DFT results

an extra Mo atom in amorphous Al2O3, mean over cells' lowest sites; PBEsol on r²SCAN geometries (remark: not checked against measurements; a learned potential made the glass; this method may prefer other sites); transition level (+4/+3) above Ev 1.17 eV; triple donor level (+3/+2) above Ev 2.37 eV; double donor level (+2/+1) above Ev 2.77 eV; donor level (+1/0) above Ev 2.93 eV
an adatom of Ni on free-standing monolayer 1T-PtS2; rev-vdW-DF2 (remark: such values missed their lab check); double donor level (+2/+1) above Ev -0.81 eV; double donor level (+2/+1) below Ec 2.57 eV; ε(+2/+1) − E_vac -7.38 eV
monoclinic HfO₂ in P2₁/c, beryllium on the hafnium site; HSE06 hybrid DFT (remark: the host's gap may be too narrow); double donor level (+2/+1) above Ev 1.08 eV; double donor level (+2/+1) below Ec 4.61 eV
O on an outer site of N in free-standing monolayer WSi2N4; HSE06 hybrid DFT (remark: such values missed their lab check); transition level (+1/−1) above Ev 1.97 eV; transition level (+1/−1) below Ec 0.67 eV; ε(+1/-1) − E_vac -3.51 eV